Simulation summary

Calculations on BaGdS2 (R-3m) (-1.2% biaxial strain in the (0001) plane) with PET-OMat-S (machine-learned potential) yield a strain energy per atom of 2.107 meV atom⁻¹ and a mean in-plane stress σ<sub>∥</sub> (positive = tensile) of -1.050 GPa.

With r2SCAN+D3(BJ), we obtain for orthorhombic AlInS<sub>2</sub>Se (Cmc2<sub>1</sub>) a formation energy from the elements of -0.99 eV/atom.

Calculations on trigonal Cl<sub>6</sub>Hf<sub>2</sub>Li (P-31m) (at a pressure of 1 GPa) with HSE06 yield a DOS near E<sub>F</sub> (about ±0.2 eV) of 0.553 states/eV per atom.

With PET-OMAD-S (machine-learned potential), we obtain for monoclinic ordered Zn<sub>0.5</sub>Mg<sub>0.5</sub>Se (Cm) (Cm atomic arrangement) an average volume per atom of 24.2 Å³/atom.

With LDA, we obtain for trigonal Mg<sub>3</sub>Nb<sub>6</sub>O<sub>11</sub> (P-3m1) (remark: doubtful: the gap is so narrow that the bands may be crossed or inverted) a calculated E<sub>gap</sub> of 0.07 eV.

Calculations on orthorhombic Au<sub>2</sub>InSn (Pmmn) (starting from the Pmmn structure) with MACE-MPA-0 (machine-learned potential) yield a lowest Γ-point phonon frequency excluding acoustic modes (imaginary reported as negative) of 27.69 cm^-1.

With HSE06+D3(BJ), we obtain for triclinic C<sub>16</sub>H<sub>22</sub>Br<sub>6</sub>F<sub>2</sub>Sb<sub>2</sub>Sn (P-1) a bulk modulus B of 9 GPa.

Calculations on Y3P2Bi (P-3m1) (on the lattice of Y3As2Bi) with PBEsol yield a DOS near E<sub>F</sub> (about ±0.4 eV) of 0.279 states/eV per atom.

With PET-MAD-S 1.6 (machine-learned potential), we obtain for orthorhombic Al<sub>2</sub>Ir<sub>2</sub>Mg (Pmmn) a Hill shear modulus of 53.56 GPa, a VRH Young's modulus of 141.9 GPa, a Voigt-Reuss-Hill Poisson ratio ν<sub>VRH</sub> of 0.324, a speed of sound (longitudinal, polycrystalline) of 4.667 km s⁻¹, a transverse acoustic velocity v<sub>T</sub> in polycrystalline form of 2.379 km s⁻¹ and an elastic Debye temperature θ<sub>D</sub> of 313.4 K.

Calculations on cubic Ga<sub>3</sub>Ti (Pm-3m) with r2SCAN yield a formation energy from the elements of -0.33 eV/atom.

With r2SCAN, we obtain for orthorhombic BeCd<sub>3</sub>SeTe<sub>3</sub> (Amm2) an effective mass of electrons of 0.12 mₑ.

Calculations on CsSrH3 (Pm-3m) with PBEsol (remark: without LO-TO splitting) yield a maximum zone-center phonon frequency (no LO-TO splitting) of 1060 cm^-1.

With PET-OMat-S (machine-learned potential), we obtain for hexagonal NiPdSiSr (P-6m2) a formation energy from the elements of -0.57 eV/atom.

With r2SCAN+rVV10, we obtain for trigonal MoS<sub>6</sub>SnTi (P3m1) (lattice parameters set to SnZrMoS<sub>6</sub> values) an average nearest-neighbor distance of 2.490 angstrom and a mean bond length between the Ti site and its 6 nearest neighbours of 2.453 angstrom.

With r2SCAN+SOC, we obtain for hexagonal Ag<sub>4</sub>SrZn (P-6m2) (under biaxial strain of +3% in the (0001) plane) a DOS near E<sub>F</sub> (about ±0.2 eV) of 0.394 states/eV per atom, a strain energy per atom of 10.81 meV atom⁻¹ and a mean in-plane stress σ<sub>∥</sub> (positive = tensile) of 2.554 GPa.

With PET-OMat-S (machine-learned potential), we obtain for orthorhombic NiSi (Pmmn) (+1.2% shear, axes [100] and [001]) a strain energy per atom of 0.679 meV atom⁻¹ and a shearing stress of 1.583 GPa.

With HSE06+D3(BJ), we obtain for trigonal I<sub>7</sub>Nb<sub>3</sub>Te (P3m1) a calculated E<sub>gap</sub> of 1.20 eV.

With r2SCAN, we obtain for MgAgZn2Te4 (Ama2) (on the lattice of MgAgZn2Se4) a DOS near E<sub>F</sub> (about ±0.4 eV) of 0.270 states/eV per atom, a Hill shear modulus of 19.28 GPa, a VRH Young's modulus of 52.97 GPa, a Voigt-Reuss-Hill Poisson ratio ν<sub>VRH</sub> of 0.374, a speed of sound (longitudinal, polycrystalline) of 3.813 km s⁻¹ and a transverse acoustic velocity v<sub>T</sub> in polycrystalline form of 1.713 km s⁻¹.

With WC, we obtain for cubic FNa<sub>3</sub>S (Pm-3m) an average volume per atom of 17.2 Å³/atom.

With PBEsol, we obtain for trigonal Ca<sub>3</sub>Cu<sub>2</sub>Mg<sub>2</sub>P<sub>4</sub> (P-3m1) a c<sub>33</sub> of 101.3 GPa, a c<sub>44</sub> of 47.99 GPa, a median ħω of optical transitions of 3.323 eV, a Voigt-Reuss-Hill Poisson ratio ν<sub>VRH</sub> of 0.213, a speed of sound (longitudinal, polycrystalline) of 6.445 km s⁻¹ and a transverse acoustic velocity v<sub>T</sub> in polycrystalline form of 3.890 km s⁻¹.

With r2SCAN, we obtain for tetragonal Au<sub>3</sub>Ba<sub>2</sub>Ga<sub>4</sub>Pd (P-4m2) a bulk modulus B of 69 GPa.

With RPA@PBEsol, we obtain for cubic Co<sub>2</sub>CrGe (Fm-3m) (remark: doubtful: it includes the strain energy of another functional's geometry) a formation energy from the elements of -0.08 eV/atom.

Calculations on half-Heusler MnPtSn (F-43m) with r2SCAN yield a DOS near E<sub>F</sub> (about ±0.2 eV) of 0.538 states/eV per atom, a ⟨v<sub>F</sub>⟩ of 6.818 10⁵ m/s, a spin polarization near E<sub>F</sub> of -23.88 %, a Hill shear modulus of 30.63 GPa, a VRH Young's modulus of 84.41 GPa and a c<sub>11</sub> of 150.7 GPa.

With r2SCAN, we obtain for orthorhombic Bi<sub>2</sub>S<sub>7</sub>Sr<sub>2</sub> (Imma) (at a pressure of 8 GPa) (remark: doubtful: two programs disagree under PBEsol) a unit cell dimension c of 10.26 angstrom, a min. S–1NN distance of 2.349 angstrom and a maximum distance from S to its first-shell neighbors of 2.978 angstrom.

Calculations on monoclinic Al<sub>2</sub>As<sub>3</sub>Na<sub>2</sub> (P2<sub>1</sub>/c) (+2.4% (010) biaxial strain, out-of-plane dimension fixed) with HISS yield a calculated E<sub>gap</sub> of 2.14 eV.

Calculations on BiOF (P3m1) with r2SCAN+D3(BJ) yield a mass per unit volume of 8.207 g/cm³, an average nearest-neighbor distance of 2.344 angstrom, a lattice parameter along the a axis of 3.686 angstrom and a mean bond length between the O site and its 3 nearest neighbours of 2.279 angstrom. In experiments on BiOF (E0_1 type, P4/nmm), the density is 9.1 g/cm³.

Calculations on HfRuNi4 (F-43m) with MS1 yield a DOS near E<sub>F</sub> (about ±0.2 eV) of 0.932 states/eV per atom, a spin polarization near E<sub>F</sub> of -55.73 % and a maximum local spin moment of 0.606 μB.

Calculations on TaCoNi (Cmcm) with HSE06 (remark: without LO-TO splitting) yield a maximum zone-center phonon frequency (no LO-TO splitting) of 328 cm^-1.

Calculations on tetragonal As<sub>3</sub>NbSc<sub>2</sub> (I4/mmm) with SCAN+rVV10 (remark: doubtful: the cell isn't fully relaxed) yield a DOS near E<sub>F</sub> (about ±0.2 eV) of 0.531 states/eV per atom.

With HSE06, we obtain for trigonal NaScSe<sub>2</sub> (P3m1) (lattice parameters set to CuScSe<sub>2</sub> values) (remark: doubtful) an effective mass of electrons of 0.92 mₑ.

Calculations on rhombohedral N<sub>8</sub>Sc<sub>3</sub>Ti<sub>5</sub> (R-3m) (uniaxially strained by -1% along [1-100]) with r2SCAN yield an average volume per atom of 10.1 Å³/atom.

With PBEsol+SOC, we obtain for tetragonal Al<sub>3</sub>Ir<sub>2</sub>Mn (P4/mmm) a DOS near E<sub>F</sub> (about ±0.2 eV) of 0.445 states/eV per atom, a maximum local spin moment of 1.597 μB and a largest magnitude of the atomic orbital moment μ<sub>L</sub> of 0.018 μB.